Q: What does r2SCAN meta-GGA give for an O vacancy near the interface of SiO2 on polar GaN surfaces (amorphous SiO2 on GaN(0001) (Ga face), interface no. 1, 2.5 Å from the interface into the SiO2, site with 2 Si nearest neighbours) (remark: one site in one model; a metastable level in HSE06; a lower state of another sort isn't counted; the defect moves or rebonds away from this site; a charge may be bound only by the small cell; the same calculation in HSE06 missed its lab check)?
A: The transition level above valence band of GaN (+2/+1) is 1.81 eV.

Q: What does TASK give for V_O near the Al2O3/GaN(0001) interface (Ga-face (0001) GaN against a-Al2O3, interface 1, 0.8 Å into the amorphous side, local environment 2 Al + 1 Ga) (remark: one site in one model; a lower structure may be missing; the same calculation in HSE06 missed its lab check)?
A: The transition level above valence band of GaN (+2/0) is 1.64 eV.

Task: estimate the r2SCAN meta-GGA result for a near-interface interstitial H atom in the pseudomorphic Al0.25Ga0.75N-on-GaN(0001) stack (5.0 Å into the Al0.25Ga0.75N from interface 1, the Ga face, (0001), of GaN against Al0.25Ga0.75N, bonded to 1 N at charge +1, bonded to 1 Al + 2 Ga at charge -1) (remark: one site in one model; one charge is only metastable; the same calculation in HSE06 missed its lab check).
Answer: transition level above valence band of GaN (+1/0) 2.86 eV

Q: What does TASK give for an N vacancy near the interface of Si3N4 on polar GaN surfaces (amorphous Si3N4 on GaN(000-1) (N face), interface no. 2, 5.3 Å from the interface into the Si3N4, site with 3 Si nearest neighbours) (remark: one site in one model; includes a wider rearrangement of the stack; the defect moves or rebonds away from this site; the same calculation in HSE06 missed its lab check)?
A: The transition level above valence band of GaN (+1/0) is 1.75 eV.